Simulation summary

* ZnCuNiRh (110) surface in F-43m, #216, slab thickness = 6.1 Å: LDA work function Φ 5.23 eV
* L12 In3Yb (111) surface, slab thickness = 5.3 Å: r2SCAN (remark: doubtful) work function Φ 3.60 eV